Simulation summary

the aqueous cleavage of the Si-O bond of Si(OSiH3)2Cl-OSiH3 (a cluster model of SiO2) by water (helped by H3PO4), 3 further explicit waters, etchant at 1 mol/L, associative path by ωB97M-V/SMD//B3LYP-D4 (remark: this method missed its lab check) -> Gibbs energy of activation at 25 °C taken as the largest increase from the reactants or any preceding minimum 82.6 kJ/mol, per-bond log10 TST rate (rate in s⁻¹) for 1 M etchant at T = 25 °C -1.7, common logarithm of the per-bond second-order rate constant k_2 in L mol⁻¹ s⁻¹ (Eyring theory, 25 °C, infinite dilution) -1.7
the aqueous oxidation of the Si-Si bond of SiH2(SiH3)-SiH3 (a cluster model of silicon) by H2O2, 3 further explicit waters, etchant at 1 mol/L, an alternative to the lowest path found, multistep oxidation by r2SCAN-D4/SMD//B3LYP-D4 (remark: this method missed its lab check) -> Gibbs energy of activation at 25 °C taken as the largest increase from the reactants or any preceding minimum 93.9 kJ/mol